{"compound": "O6 Sc1 Sr2 Zr1", "space_group": "P2₁/c", "system": "neutral V_Zr, supercell size: 40 atoms, reference: pure elements", "method": "DFT (PBEsol)", "formation energy [eV]": 17.2}
{"compound": "Au1 Li7 N2", "space_group": "Cmmm", "system": "neutral V_Au, supercell size: 40 atoms, reference: pure elements", "method": "HSE06 hybrid DFT", "remark": "doubtful: it includes the strain energy of another functional's geometry", "formation energy [eV]": 0.7}
{"compound": "Cd1 S2 Te1 Zn2", "space_group": "P3m1", "system": "neutral Zn_Cd, supercell size: 24 atoms, reference: pure elements", "method": "r2SCAN meta-GGA", "formation energy [eV]": -0.2}
{"compound": "Gd2Cl3", "space_group": "C2/m", "system": "neutral Gd vacancy (5-fold site), 30-atom cell, Cl-rich", "method": "r2SCAN meta-GGA", "formation energy [eV]": -4.0}
{"compound": "C8 Ta5 Zr3", "space_group": "C2/m", "system": "neutral V_Ta (site 3 of 3), supercell size: 48 atoms, reference: pure elements", "method": "rev-vdW-DF2", "remark": "doubtful: it includes the strain energy of another functional's geometry", "formation energy [eV]": 7.5}
{"compound": "Na2MnSnSe4", "space_group": "I-4", "system": "neutral Sn vacancy, 32-atom cell, from the pure elements", "method": "SCAN+rVV10", "remark": "doubtful: it includes the strain energy of another functional's geometry", "formation energy [eV]": 4.1}
{"compound": "Ga2Al2NP3", "space_group": "R3m", "system": "neutral P vacancy (next to 1 Al and 3 Ga), 32-atom cell, from the pure elements", "method": "r2SCAN+D4", "formation energy [eV]": 3.4}
{"compound": "Al3 As1 Ga3 P5", "space_group": "P2", "system": "neutral Ga_P (site 1 of 3), supercell size: 24 atoms, reference: pure elements", "method": "PET-OMat-S (machine-learned potential)", "formation energy [eV]": 2.7}